- CsRbPtH4 [I-4m2], -1% uniaxial strain along [100]: optB88-vdW computed E_g (direct) 2.510 eV
- Ge4SO7 [R3]: HSE06 computed E_g (direct) 1.778 eV, median optical excitation energy 7.842 eV
- ordered MgZnSi0.5Ge0.5O4 [Cm], at 12 GPa: HSE06@PBE computed E_g (direct) 4.134 eV
- TlZnI3 [C2/m]: HSEsol computed E_g (direct) 3.627 eV, median optical excitation energy 6.129 eV
- In2Ga3Al2N7 [R3m]: HSE06 computed E_g (direct) 1.747 eV
- Mg6TiO8 [Fm-3m]: DD-RSH-CAM computed E_g (direct) 7.987 eV, median optical excitation energy 14.87 eV
- LiCdSeH [R-3m]: HSE06 computed E_g (direct) 2.924 eV
- CO2-III [Cmce]: LDA computed E_g (direct) 7.150 eV